DFT results

compound, symmetry, case, method, remark, result
In₅AlP₆, No. 156, -, DFT (r2SCAN), -, calculated electronic band gap 1.36 eV
ZrNb3N4, I4/mmm, -, r2SCAN+SOC, -, E_f -1.31 eV per atom
Pt₄AlGa₃Ge₄, No. 215, uniaxial strain ε = +2% along [001], DFT-PBEsol, without LO-TO splitting, highest-frequency Γ mode without LO–TO splitting 277 cm^-1
Hf₂AlSi₂, No. 71, biaxially strained by -0.8% in the (010) plane, SG4, -, calculated electronic band gap 0.00 eV